First-principles data

The recoil ejection of As from the surface of bare InAs(110) (kick along the outward normal to the As atom, which has 3 As-In bonds to the surface and is outermost, 1.57 nm² cell at 0 K, one trajectory after a recoil of 6.863 eV) was studied in r2SCAN molecular dynamics, where its F_restoring on As at t = 142.08 fs equals 0.42 eV/Å and its F_restoring on As at t = 178.83 fs equals 0.22 eV/Å.